Calculated properties

formula  system  theory  remark  reaction barrier referenced to the separately adsorbed reactants [eV]
reaction Ru(EtCp)(dmpd)* + O* → Ru(CH3C(CH)CHC(CH2)CH3)(EtCp)* + OH* on Ru(10-15)  dmpd: 2,4-dimethylpentadienyl  r2SCAN+rVV10//rev-vdW-DF2  the same calculation in rev-vdW-DF2 missed its lab check; a lower minimum lies just before the saddle  0.18
MoO$_{2}$F$_{2}$ + B → MoO$_{2}$F + BF reaction with all species adsorbed on Mo(110)  -  RPBE//rev-vdW-DF2  the barrier may be too low, as DFT didn't follow the whole path; a lower minimum lies just before the saddle  0.45